DFT results

We ran rev-vdW-DF2 on NbF5 adsorbed on Si-terminated NbSi2(10-12) precovered with 13.7 Si per nm² (1.53 nm² cell) (remark: a ligand has nearly left the adsorbed molecule; the layer has a lower arrangement that the search missed) and found that its d_min(Nb–Si), adsorbate Nb to surface Si is 2.75 Å, its d_min(F–Si), adsorbate F to surface Si is 1.74 Å and its longest Nb–F bond in the adsorbed species is 2.38 Å.